Simulation summary

According to r2SCAN molecular dynamics, the recoil ejection of Cu from the surface of clean Cu(100) + 1.0 Cl/nm² (0 K, 1.01 nm² cell, one trajectory: Cu kicked outward along the normal with 5.337 eV, 8 Cu-Cu and 1 Cu-Cl bonds to the surface, 1.67 Å below the topmost atom) has a mag. moment on the Cu (atomic spheres, 14.33 fs) of 0.00 μ_B, a mag. moment on the Cu (atomic spheres, 26.5 fs) of 0.00 μ_B, a mag. moment on the Cu (atomic spheres, 42.7 fs) of 0.00 μ_B, a mag. moment on the Cu (atomic spheres, 60.83 fs) of 0.00 μ_B, a mag. moment on the Cu (atomic spheres, 82.05 fs) of 0.00 μ_B and a mag. moment on the Cu (atomic spheres, 107.79 fs) of 0.18 μ_B.